When Cr<sub>Zn</sub> in zincblende zinc monoselenide (net spin moment: 3 μB for charge +1, 4 μB for charge 0) is calculated with DD-r2SCAN + one-dimensional multiphonon theory with HSE06 coupling (remark: from an extrapolated curve; such values missed their lab check badly, and real capture can be far faster), the direct NMP hole capture cross section, 300 K, charge state 0 is 1.9e-15 cm².